Simulation summary

amorphous HfO₂ slab terminated by 6.7 F per nm², reaction HfCl4 → HfCl3* + Cl*, 1.19 nm² supercell, gas pressure 10 Pa; transition-state theory on HSE06-D3(BJ)//r2SCAN+rVV10 (remark: r2SCAN+rVV10 missed its lab check on sticking probabilities; a lower path may exist; an unconfirmed saddle; includes a rearrangement of the surface; one patch of a glass that a learned potential made; the saddle may be that of another motion; the slab has a lower form; with estimated vibrations); Arrhenius activation energy Ea with the adsorbed state as initial state, T = 250 °C: 0.56 eV; common logarithm of the forward reaction rate coefficient (per second, from the adsorbed state) at 250 °C: 7.4; log10 of the one-way (forward) rate per site in s⁻¹ at 250 °C, with no reverse reaction: 4.1
amorphous SiO₂ film surface with an areal OH density of 4.1/nm², reaction [C2H3O2]* + Mo(MeCp)(CO)2(NO) → [C2H3O2]Mo(MeCp)(CO)(NO)* + CO (Mo(MeCp)(CO)2(NO) = dicarbonyl(methylcyclopentadienyl)(nitrosyl)molybdenum) at a full inhibitor layer of acetic acid (bound by AcOH + OH* → C2H3O2* + H2O; 3.4 per nm²), 1.45 nm² supercell, gas pressure 10 Pa; transition-state theory on r2SCAN+rVV10 (remark: not checked against measurements; from a constrained structure, not a true saddle; one patch of a glass that a learned potential made; the slab has a lower form; with estimated vibrations); Arrhenius activation energy Ea with the adsorbed state as initial state, T = 250 °C: 1.53 eV; log10 A (s⁻¹), reaction from the adsorbed state, 250 °C: 12.8; common logarithm of the forward reaction rate coefficient (per second, from the adsorbed state) at 250 °C: -1.9; log10 kr (reverse reaction, kr in s⁻¹) at 250 °C: 12.1; log10 of the reaction probability at 250 °C: -13.8